F in an interstitial site at the Si-terminated 3C-SiC(111)/Si-terminated CoSi₂(111) coincidence boundary, areal solute density 1/1.10 nm⁻², commensurate 9:13 surface cells, θ = 13.9°, ε(SiC) = 1.5%, 1.5% / r²SCAN (remark: not checked against measurements; an idealized interface, with no sites tried inside the SiC) / fracture-surface segregation energy of an interstitial solute relative to bulk CoSi₂, solute on the CoSi₂ side (negative if bound): -4.34 eV
interstitial O at the coincidence interface of Si-terminated CoSi2(111) with β-Si3N4(0001), areal solute density 1/0.49 nm⁻², commensurate 4:1 surface cells, θ = 0°, ε(Si₃N₄) = -1.2%, -1.2% / r²SCAN (remark: not checked against measurements; an idealized interface, with no sites tried inside the Si3N4; the fracture surfaces are metastable) / fracture-surface segregation energy of an interstitial solute relative to bulk CoSi₂, solute on the CoSi₂ side (negative if bound): -1.55 eV